DFT results

Formula	Theory	Remark	Result
largely disordered HfV on amorphous ZrO2 with 7 O/nm² between them	r²SCAN	a learned potential made the glass; this method failed its lab check	effective work function of the metal on the dielectric 3.502 eV
Co3Ca electrode on a-HfO2	r²SCAN	a learned potential made the glass; this method failed a lab check: effective work function on HfO₂	effective work function of the metal on the dielectric 3.387 eV
Zn3Ta on amorphous HfO2	r²SCAN	a learned potential made the glass; this method failed a lab check: effective work function on HfO₂	effective work function of the metal on the dielectric 3.788 eV
crystalline Mg3Mo electrode on a-ZrO2	r²SCAN	a learned potential made the glass; this method failed its lab check	effective work function of the metal on the dielectric 3.539 eV
crystalline W3HfC4 on amorphous HfO2 with 2 O/nm² between them	r²SCAN	a learned potential made the glass; this method failed its lab check	effective work function of the metal on the dielectric 4.847 eV
Hf3Ba electrode on a-ZrO2	r²SCAN	a learned potential made the glass; this method failed a lab check: effective work function on HfO₂	effective work function of the metal on the dielectric 3.568 eV
crystalline Re on amorphous ZrO2 with 7 O/nm² between them	r²SCAN	a learned potential made the glass; this method failed its lab check	effective work function of the metal on the dielectric 4.585 eV
crystalline Ag3Ir electrode on a-ZrO2, with 2 O/nm² at the interface	r²SCAN	a learned potential made the glass; this method failed its lab check	effective work function of the metal on the dielectric 5.164 eV
crystalline Al3W electrode on a-ZrO2, with 4.5 O/nm² at the interface	r²SCAN	a learned potential made the glass; this method failed its lab check	effective work function of the metal on the dielectric 3.619 eV
Al3Ca on amorphous HfO2	r²SCAN	a learned potential made the glass; this method failed a lab check: effective work function on HfO₂	effective work function of the metal on the dielectric 3.227 eV
IrPt electrode on a-SiO2	r²SCAN	a learned potential made the glass	effective work function of the metal on the dielectric 5.030 eV; separated-electrode WF 5.366 eV; rigid work of separation 0.358 J m⁻²
InNi electrode on a-HfO2	r²SCAN	a learned potential made the glass; this method failed a lab check: effective work function on HfO₂	effective work function of the metal on the dielectric 4.050 eV